Computed values

AlScIn2O6 (R-3, no. 148) was studied in PBEsol, where its minimum optical phonon frequency ω_min at the Γ point (imaginary modes negative) equals 103.4 cm⁻¹, its average electronic part of the relative permittivity equals 4.700, its orientation-averaged phonon thermal conductivity at 300 K equals 4.390 W/m-K, its κ_L perpendicular to c at 300 K equals 4.523 W/m-K, its c-axis lattice thermal conductivity at 300 K equals 4.125 W/m-K and its orientation-averaged phonon thermal conductivity at 300 K for isotopically pure material equals 4.392 W/m-K.
Within PBEsol, AuRb3C4N4 (R3c, no. 161) (keeping the K3AuC4N4 lattice) is found to have a minimum optical phonon frequency ω_min at the Γ point (imaginary modes negative) of 30.07 cm⁻¹, an average electronic part of the relative permittivity of 2.849, a long-wavelength refractive index n_∞ averaged over polarisation directions of 1.688 and a n_e − n_o of -0.015.
Ga3Al3TeSe2S3 (P31m) (-1% biaxial strain in the (0001) plane) was studied in rVV10, where its minimum optical phonon frequency ω_min at the Γ point (imaginary modes negative) equals 65.58 cm⁻¹.
lonsdaleite-type elemental tin was studied in PBEsol, where its minimum optical phonon frequency ω_min at the Γ point (imaginary modes negative) equals 26.19 cm⁻¹.
Within HSE06, dinickel orthosilicate (Ni2SiO4) (Fd-3m, no. 227) (ε_biax = +1.5% in the (111) plane) is found to have a minimum optical phonon frequency ω_min at the Γ point (imaginary modes negative) of 160.5 cm⁻¹.
Within r²SCAN, BiZn3Sr3As2H3 (R3, no. 146) (pressure: 10 GPa) is found to have a minimum optical phonon frequency ω_min at the Γ point (imaginary modes negative) of 82.19 cm⁻¹.
Within optB88-vdW, InCuSiS4 (I-4, no. 82) is found to have a minimum optical phonon frequency ω_min at the Γ point (imaginary modes negative) of 71.28 cm⁻¹.
C40 tantalum digermanide (applied [0001]–[1-100] shear of +0.75%) was studied in HSE06, where its minimum optical phonon frequency ω_min at the Γ point (imaginary modes negative) equals 68.30 cm⁻¹.